Calculated properties

| Compound | Symmetry | System | Functional | Result | experiment |
|---|---|---|---|---|---|
| NpHg2Cd2 | C2/m | - | r2SCAN meta-GGA | atomic volume 24.7 Å³/atom | - |
| K3ZnF5 | P4/mmm | - | HSE06 hybrid DFT | calculated E_g 6.71 eV | - |
| TiNi6Si | P4/mmm | - | r2SCAN meta-GGA | density 8.16 g cm⁻³; atomization energy per atom 5.10 eV/atom; Fermi-level density of states 0.31 per eV per atom | - |
| CaLuInO4 | Imma | - | r2SCAN meta-GGA | net spin moment 0.00 μB/atom | - |
| silicon containing 10^18 boron atoms per cm³ and grown at 1100 °C | - | - | VASP (PBEsol) | common logarithm of the number of holes per cubic centimeter 17.96; acceptor ionization energy 0.0263 eV; solute supersaturation Δμ -0.718 eV | - |
| Ir3Rh-covered iridium (111) slab strained by +2% | - | - | Our DFT code (PBE) | d-band center relative to the Fermi level -2.24 eV; minimum exchange energy with the second layer -0.03 eV; residual of OH from the linear scaling relationship (LSR) -0.03 eV; overpotential for ORR 1.29 V; overpotential for the hydrogen evolution reaction 0.41 V | - |
| TON-SiO2 (3 –CH2– linkers) | - | - | Our DFT code (PBE-D3) | ε_s 3.75; host–guest binding energy for H2O 47.2 kJ/mol; density 1.92 g cm⁻³ | - |
| TbNi3CuSn | R3m | (0001) surface plane | RPBE | ΔE_C (RPBE) 1.96 eV; ΔE_O (RPBE) -0.45 eV; ΔE_C* − ΔE_O* (RPBE) 2.40 eV | - |
| fluorite-type strontium chloride | - | - | r2SCAN+rVV10 | E_form -2.92 eV/atom | formation enthalpy = -828.9 kJ/mol (cubic, 298 K) |
| Mo5N6 | P6_3/mcm | (10-13) surface plane | r2SCAN meta-GGA | surface energy γ 2.02 J/m² | - |
| Zn4B6O12S | I-43m | - | r2SCAN+rVV10 | E_form -2.30 eV/atom | - |
| platinum digermanide (PtGe2) | Pnnm | (1 1 0) surface plane | r2SCAN+rVV10 | surface energy γ 1.24 J/m² | - |
| InP: InP with 2 C and 2 O added, and 1 In and 1 P removed, in charge state −2, structure c88443 | - | - | Our DFT code (PBEsol) | E − E_initial -0.23 eV | - |
| MgCuAl2 | Cmcm | - | DFT (PBEsol) | net spin moment 0.00 μB/atom | - |
| calcite-type indium borate | - | - | HSE06 hybrid DFT | calculated E_g 4.79 eV | band gap = 5.3 eV (calcite type, powder) |
| Li2PbZnO4 | P2/m | - | G₀W₀@r2SCAN | calculated E_g^G₀W₀ 3.06 eV | - |
| β-dicalcium silicate | - | - | r2SCAN meta-GGA | calculated minimum direct energy gap 5.64 eV | - |
| Pb2Cd(PO4)2 | C2/c | - | r2SCAN+rVV10 | calculated E_g 4.50 eV | - |
| ThCr2Si2-type BaRh2As2 | - | (0 0 1) surface plane | r2SCAN+rVV10 | work function φ 1.72 eV | - |
| L21 Ni2MnSn | - | - | r2SCAN meta-GGA | density 8.86 g cm⁻³; atomization energy per atom 4.19 eV/atom; Fermi-level density of states 0.50 per eV per atom | - |
| K4SnSe4 | Pnma | - | r2SCAN+rVV10 | net spin moment 0.00 μB/atom | - |
| Cs2Cd2O3 | C2/m | - | HSE06 hybrid DFT | calculated E_g 2.23 eV | - |
| KRhGe | Pnma | - | r2SCAN meta-GGA | atomic volume 28.9 Å³/atom | - |
| BaU2O7 | I4/mmm | - | r2SCAN+rVV10 | E_form -3.27 eV/atom | BaU2O7 (I41/amd): formation enthalpy = -3237.2 kJ/mol, or -3.3551 eV/atom (298.15 K, solution calorimetry) |
| YNiSi | Pnma | - | DFT (PBE) | atomic volume 17.1 Å³/atom | - |
| Cd2SbCl7 | R-3m | - | r2SCAN+rVV10 | density 2.82 g cm⁻³; decomposition energy (negative if stable) 76 meV/atom; atomization energy per atom 2.69 eV/atom | - |
| SrPd2P2 | I4/mmm | - | DFT (PBE) | density 6.71 g cm⁻³; decomposition energy (negative if stable) -5 meV/atom; atomization energy per atom 4.04 eV/atom; Fermi-level density of states 0.39 per eV per atom | - |
| Pt7Rh2Te8 | R-3m | (01-12) surface | r2SCAN+rVV10 | surface energy γ 0.84 J/m² | - |
| CsAcOs4P4 | P4/mmm | - | DFT (PBE) | density 9.69 g cm⁻³; decomposition energy (negative if stable) -9 meV/atom; atomization energy per atom 5.77 eV/atom; Fermi-level density of states 0.40 per eV per atom | - |
| Cu2WTe4 | I-42m | - | r2SCAN meta-GGA | density 6.65 g cm⁻³; decomposition energy (negative if stable) 5 meV/atom; atomization energy per atom 3.64 eV/atom | - |
| LiVSe2 | P6_3/mmc | non-spin-polarized | r2SCAN+rVV10 | calculated minimum direct energy gap 0.71 eV | - |
| KTh2PaAs4 | R-3m | (0001) surface plane | r2SCAN meta-GGA | surface energy γ 0.50 J/m² | - |